DFT results

1. SrBO3 (P1): PBEsol bulk elastic modulus 56 GPa